TiAl2 in I41/amd, no. 141, germanium on the aluminum site (next to 6 Al and 6 Ti), 1 of 16 replaced / SevenNet-0 (machine-learned potential) / energy of substitution: -0.2 eV
Sc2NiIn2Sn4 in Cmmm, (100) surface, 4.2 Å film / HSE06 / theoretical energy band gap: 0.0 eV
Bi2O2Se in I4/mmm, no. 139, silver on the bismuth site, 1 of 10 replaced / MACE-MPA-0+D3(BJ) (machine-learned potential) / energy of substitution: 3.1 eV
Fe2CoPt3, (010) surface slab, approximately 11 Å in thickness, {110}-oriented in the parent tetragonal frame, ruthenium in place of the outermost iron / mBEEF / workfunction: 5.2 eV
In4Ga3AlSb8 in Cm, no. 8, tin on the gallium site (site 2 of 3), 1 of 6 replaced / r2SCAN / lattice parameter along the a axis: 29.57 Å / length of lattice vector b: 4.536 Å / c lattice constant: 7.839 Å / average nearest-neighbor distance at the 4-coordinate dopant site: 2.877 Å / ΔV_atom/V_atom: 2.022 %
CrPd4 in I4/m, no. 87 / MACE-MPA-0 (machine-learned potential) (remark: not the ground state) / E_form: 0.0 eV atom⁻¹
Sc2HfGa in P4/mmm, no. 123 / WC / density of electronic states g(E) within roughly 0.2 eV on either side of the Fermi level: 0.961 states/eV per atom
BaScAu in P4/nmm, no. 129, (100) facet, 12.0 Å thin film / BEEF-vdW (remark: doubtful: it includes the strain energy of another functional's geometry) / surface formation energy: 0.7 J m⁻²
Ru2BC3 in Fmm2, no. 42 / r2SCAN / V/N: 9 Å^3/atom
Hf4CN3 in P-3m1, no. 164, (11-20) facet, 7.9 Å thin film / PBEsol / workfunction: 3.8 eV
LiSr4Ta2NbO12 in I4/mmm / r2SCAN / E_form: -3.2 eV atom⁻¹
Ti4Mo4C3N5 in P3m1, no. 156, boron on the nitrogen site (site 3 of 5), 20% B substitution / MS1 / density of electronic states g(E) within roughly 0.4 eV on either side of the Fermi level: 0.556 states/eV per atom
Zn4SSeTe2 in I-42m, no. 121 / TASK / CBM effective mass: 0.20 m_0
Sr2CuAu3Sn4 in P1, no. 1 / PBEsol / V/N: 24 Å^3/atom
YScTa2N4O2 in Cm, no. 8 / PBEsol / hole conductivity effective mass (directional harmonic mean): 0.915 m_0 / ΔE_mix vs. Ima2 YTaN2O and Ima2 ScTaN2O: 3.932 meV per atom
Ce2InGe2 in P4/mbm, no. 127 / MACE-MPA-0 (machine-learned potential) / bulk modulus K: 60 GPa
ZrPtSSe3 in Pm, no. 6, free-standing 2D crystal, 2-layer-thick film / r2SCAN+D3(BJ) (remark: doubtful) / hole conductivity effective mass (directional harmonic mean): 0.584 m_0
ScZrTiAl in P4/nmm, neutral Zr-on-Ti antisite, 32-atom cell / LDA / density of electronic states g(E) within roughly 0.4 eV on either side of the Fermi level: 1.035 states/eV per atom
Ti6CN2O3 in C2/m, no. 12, (100) facet, 19.1 Å thin film / r2SCAN / surface formation energy: 1.5 J m⁻²
Sr5O4 in I4/m, no. 87, (001) facet, 10.4 Å thin film / PBEsol / surface formation energy: 0.4 J m⁻²
Al4SeS5 in Cm, no. 8 / rVV10 / E_form: -1.1 eV atom⁻¹
Pd4In3Al in R3, no. 146, neutral palladium-on-aluminum antisite, supercell size: 32 atoms, reference: pure elements / PET-MAD-S 1.6 (machine-learned potential) / defect formation enthalpy ΔHf: 1.2 eV
PdAg3 in Pmmn, no. 59 / PET-OMat-S (machine-learned potential) / V/N: 17 Å^3/atom
In2Al4P5Sb in P3m1, neutral Al vacancy (site 4 of 4), 36-atom cell / r2SCAN / mean outward relaxation of the nearest neighbours around the defect: 0.071 Å / maximum displacement of a host atom from its unrelaxed position: 0.131 Å